At the DFT-r2SCAN level, Va_V^× (site 2 of 2) in rhombohedral V2CrGaO6 (R3) (40-atom cell) shows a net spin magnetisation per cell of 1 Bohr magnetons and a largest on-site spin moment of 2.473 Bohr magnetons.

At the DFT-PBEsol level, the (100) facet of tetragonal Hf2TiCrN4 (I-4m2) (10.9 Å film) shows a density of states within about 0.2 eV of the Fermi energy of 0.389 states/eV per atom, a spin polarization near the Fermi level of 7.73 % and a largest on-site spin moment of 2.607 Bohr magnetons.